CaHAsO4·H2O [Pbcn], Si on As's site | r2SCAN+rVV10 with HSE06 band edges (remark: further charges may be stable) | trap level Et − Ev (0/-) 1.55 eV | trap depth Ec − Et (0/-) 4.73 eV
pyrochlore Ge2O7Y2 [Fd-3m, No. 227], Cl_O, 48f position, fractional coordinates 0.42, 0.12, 0.12, synthesis conditions most favouring the defect | r2SCAN with HSE06 band edges | defect formation energy E^f for a mid-gap Fermi level 2.30 eV